Rh substituting for Si at the interstitial-type Frank partial in Si (space group No. 227) (Burgers vector 1/3⟨111⟩, line along ⟨110⟩, fault plane (111), core structure: 5/7 ring, with every atom fourfold, one defect per 15.4 Å of line) was studied in HSE06 on r2SCAN geometries (remark: the same calculation in r2SCAN missed its lab check), where its binding energy to the dislocation (positive = attractive) at a Fermi level 0.19 eV above the VBM equals 1.24 eV and its binding energy to the dislocation (positive = attractive) at a Fermi level 0.8 eV above the VBM equals 1.48 eV.